Crystal; Method; Remark; ΔE‡ from the separately adsorbed reactants [eV]
surface reaction CHCHCHCHCC* + O* ⟶ CHCCHCHCC* + OH* on the Mo(110) slab; RPBE//rev-vdW-DF2; a lower path, on which other bonds change too, may exist; 1.75
surface reaction between Zn(C2H5)* and RuCl4* giving Zn(C2H5)Cl* and RuCl3* on ruthenium (0001); optB88-vdW//rev-vdW-DF2; "the same calculation in rev-vdW-DF2 missed its lab check; DFT didn't follow the whole path; a reactant or product has no intact minimum"; 2.79